First-principles data

With ωB97X-D3(BJ), we obtain for gaseous Sn(OEt)4⁻ (doublet, anion of: tetraethoxotin) a Hirshfeld charge on the Sn atom of 0.52 e, a least positive Hirshfeld charge on one ethoxo ligand of -0.40 e, a most positive Hirshfeld charge on one ethoxo ligand of -0.36 e, a Hirshfeld spin population on the Sn atom of 0.54, a lowest Hirshfeld spin population on one ethoxo ligand of 0.04 and a highest Hirshfeld spin population on one ethoxo ligand of 0.19.

With HSE06 hybrid DFT, we obtain for an O vacancy with 2 N in place of 2 O beside it near the interface of amorphous Al2O3 on β-Ga2O3(-201) (1.1 Å into the amorphous Al2O3 from interface 1) (remark: one site in one model; involves a charge at which two N have bonded as N2 or its anion; the defect moves or rebonds away from this site) a net spin moment (charge state +3) of 1 μB and a largest Hirshfeld spin of one atom, on N (charge state +3) of 0.60 μB.

With r2SCAN meta-GGA, we obtain for SiGe (F-43m) with V on 6.25% of the Ge sites (1.5×10²¹ cm⁻³) (ordered alloy, periodic array of neutral dopants, at the undoped r2SCAN lattice, no spin-orbit coupling) (remark: not checked against measurements; one dopant per cell can't show mixed charge states) a number of free holes per dopant of 1.

Calculations on an O atom (bonded to 2 In, 1 Ga and 1 Zn at 1.88 to 2.53 Å) in amorphous oxide with a metal composition of In:Ga:Zn = 3:1:1 (melt-quench model no. 6, without defects) with r2SCAN meta-GGA (remark: such values missed their lab check; a learned potential made the glass; the sign means little, as η is near 1) yield a quadrupole coupling C_Q of ¹⁷O of 2.82 MHz and a field-gradient asymmetry η of 0.93.

With r2SCAN meta-GGA, we obtain for Re on Si's site in RhSi (Pnma) (rich limits set by the pure elements or spontaneous vacancies, ignoring other compounds) (remark: not checked against measurements) a solution energy (Rh-rich, Re from bulk Re) of 2.58 eV and a solution energy (Si-rich, Re from bulk Re) of 4.27 eV.

With rev-vdW-DF2, we obtain for subsurface interstitial O under the W(110) surface (the most weakly bound atom of an adsorbed layer of 5.3 O atoms/nm² (3 per cell), with the others left on the surface, most stable site 2.15 to 4.3 Å deep) (remark: not fully relaxed) a vibrational frequency of O in the fixed host (lowest of three modes) of 424 cm⁻¹, a vibrational frequency of O in the fixed host (middle of three modes) of 687 cm⁻¹ and a vibrational frequency of O in the fixed host (highest of three modes) of 726 cm⁻¹.

With r2SCAN meta-GGA, we obtain for the complex formed by the H interstitial and the H interstitial in cubic GaP (in the q = 0 charge state) a Bader charge of Ga (mean over 4 atoms 2.4 Å from the defect's centre) of 0.81 e, a Bader charge of P (mean over 3 atoms 2.7 Å from the defect's centre) of -0.80 e, a Bader charge of P (mean over 3 atoms 2.8 Å from the defect's centre) of -0.79 e and a Bader charge of Ga (mean over 4 atoms 4.5 Å from the defect's centre) of 0.80 e.

With r2SCAN meta-GGA, we obtain for interstitial P in ZrSiO4 (I41/amd) (remark: the guest may have taken a host atom's site) a distance from the P atom to its nearest neighbour, O (charge +5) of 1.49 Å.